Calculated properties

CoCu3 in No. 221, (1 1 1) surface, 4.1 Å film | PBEsol | specific surface energy 1.79 J/m^2
Pb3SeTe2 in I4/mmm, (110) surface, 12.7 Å film | MACE-MPA-0 (machine-learned potential) | specific surface energy 0.11 J/m^2
zircon-type HfSiO4, (1 1 0) surface, 4.7 Å film | PBE | specific surface energy 1.20 J/m^2
ordered Hf0.5Zr0.25Ti0.25N in No. 12, (0 1 0) surface, 4.7 Å film | PET-OMat-S (machine-learned potential) | specific surface energy 2.49 J/m^2
GeSn2N4 in P21/m, (010) surface, 5.0 Å film | MACE-MPA-0 (machine-learned potential) | specific surface energy 1.38 J/m^2
SnSi2CGe2 in No. 44, (0 1 0) surface, 3.8 Å film | vdW-DF-cx (remark: doubtful: it includes the strain energy of another functional's geometry) | specific surface energy 0.91 J/m^2
CuIn2PS2 in I-4m2, (100) surface, 4.0 Å film | PBEsol | specific surface energy 0.45 J/m^2
Cu2InScO4 in No. 164, (11-20) surface, 6.5 Å film | r2SCAN | specific surface energy 1.07 J/m^2